Na$_{3}$BiSiO$_{4}$(CO$_{3}$) (P2$_{1}$/m) by r2SCAN meta-GGA -> electrons per atom (filled shells, Bi 6s) 1.8, band centre from the valence band top (filled shells, Bi 6s) -8.27 eV, electrons per atom (filled shells, Bi 6p) 1.3, band centre from the valence band top (filled shells, Bi 6p) -4.35 eV, electrons per atom (filled shells, Si 3p) 0.9, band centre from the valence band top (filled shells, Si 3p) -4.41 eV
Sr4LaAg5 (P4/mmm) by r2SCAN meta-GGA -> electrons per atom (filled shells, La 5d) 2.5, band centre from the Fermi level (filled shells, La 5d) -1.74 eV, electrons per atom (filled shells, La 4f) 0.1, band centre from the Fermi level (filled shells, La 4f) -1.75 eV, electrons per atom (filled shells, Ag 4d) 9.9, band centre from the Fermi level (filled shells, Ag 4d) -4.97 eV
Ag$_{3}$IrF$_{6}$ (P2$_{1}$/c) by r2SCAN meta-GGA -> shear modulus 5.4 GPa, Young's modulus 15.6 GPa, Poisson ratio 0.45, density 7.33 g/cm³, hydrostatic bulk modulus 46.8 GPa, universal anisotropy index 4.1
CaMg$_{5}$In$_{6}$ (Immm) by r2SCAN meta-GGA -> nearest neighbours (Mg–In) 3.09 Å, nearest neighbours (Ca–In) 3.23 Å
RbMnSe$_{2}$ (I$\bar{4}$m2) by HSE06 hybrid DFT -> computed band gap 0.00 eV
Cs$_{2}$SiS$_{3}$ (C2/m) by r2SCAN+rVV10 -> field gradient Vzz (Si) -3.63 ×10²¹ V/m², field gradient's asymmetry (Si) 0.80
TiNbRu2 (P4/mmm) by r2SCAN meta-GGA -> field gradient Vzz (Ti) -0.83 ×10²¹ V/m², field gradient's asymmetry (Ti) 0.00, quadrupole coupling size (Ti) 4.96 MHz, highest NQR line (Ti) 1.06 MHz, field gradient Vzz (Nb) 1.47 ×10²¹ V/m², field gradient's asymmetry (Nb) 0.00
ScV$_{5}$Ru$_{6}$ (Cmmm) by r2SCAN meta-GGA -> magnetisation 0.21 T, spin polarisation at Fermi level 40 %
RbCuPu2Se4 (Cmcm) by r2SCAN+rVV10 -> mean Bader basin volume (Rb) 26.5 Å³, mean Bader basin volume (Cu) 14.7 Å³, mean Bader basin volume (Pu) 21.5 Å³, mean Bader basin volume (Se) 33.2 Å³
HfZrCS (P$\bar{3}$m1) by r2SCAN meta-GGA -> mean Bader charge (Hf) 1.88 e, mean Bader charge (Zr) 1.79 e, mean Bader charge (C) -2.25 e, mean Bader charge (S) -1.42 e
Ba$_{3}$SnBr$_{2}$ (Immm) by r2SCAN+rVV10 -> electrons per atom (filled shells, Br 4p) 5.8, band centre from the Fermi level (filled shells, Br 4p) -5.53 eV
NiGaGe (F$\bar{4}$3m) by r2SCAN meta-GGA -> interband ε2 (0.5 eV) 29, interband ε2 (0.75 eV) 16, interband ε2 (1 eV) 12, interband ε2 (1.25 eV) 10, interband ε2 (1.5 eV) 9.4, interband ε2 (2 eV) 11